DFT results

thallium gallium phosphide (TlGa3P4) [P-43m] by r2SCAN+rVV10 => energy of formation -0.31 eV/atom
chromium niobium nitride (CrNbN) [P4/nmm] by r2SCAN => energy of formation -0.82 eV/atom
strontium copper phosphide (SrCuP) [P6_3/mmc] by HSE06 => energy of formation -0.94 eV/atom
barium hafnium titanium oxide (Ba2HfTiO6) [Amm2] by r2SCAN => energy of formation -3.53 eV/atom
Lu10O23Se4 [P1] by HSE06 => energy of formation -2.75 eV/atom
silver iron fluoride (AgFeF5) [P-1] by r2SCAN => energy of formation -2.02 eV/atom
sodium copper titanium selenide (NaCuTiSe3) [Cmcm] by r2SCAN => energy of formation -1.06 eV/atom
cesium thallium telluride (CsTlTe) [Pnma] by PBE => energy of formation -0.72 eV/atom
calcium scandium zinc nitride (CaSc2ZnN) [P4/mmm] by r2SCAN => energy of formation -0.85 eV/atom
Gd2ZnSb4 [P-4m2] by r2SCAN => energy of formation -0.79 eV/atom
Ti-Mn-Pt compound TiMn2Pt [F-43m] by r2SCAN => energy of formation -0.49 eV/atom
sodium calcium oxide (Na2Ca8O9) [R-3m] by r2SCAN => energy of formation -2.90 eV/atom